* KLiBi2O6 (P-31m): HSE06+D3 calculated E_gap 3.25 eV